DFT results

vdW-DF-cx predicts that a neutral strontium vacancy (V(Sr)) in SrB₂PbO₆ (R-3) (40-atom cell) has a M_tot per cell of 2 μB and a maximum local spin moment of 0.138 μB.